{"compound": "reaction Si(NH2)(NHSiH3)3 + H2O2 → SiH3(NH2) + Si(NH2)(OOH)(NHSiH3)2 in aqueous solution", "system": "non-ionized species at 1 mol·L⁻¹ in pure water, solvent not modeled explicitly", "method": "DLPNO-CCSD(T)/CBS//B3LYP-D4 plus ωB97M-V/SMD solvation", "remark": "checked against only a few measurements", "free-energy change ΔG from reactants to products at 25 °C [kJ mol⁻¹]": -24.0}